PET-OMAD-S (machine-learned potential) gives Mg4NiPtS8 (C2/m) an average volume per atom of 19 Å³ per atom. DFT-r2SCAN gives Sc9Al3O2 (P-3m1) an average volume per atom of 18 Å³ per atom.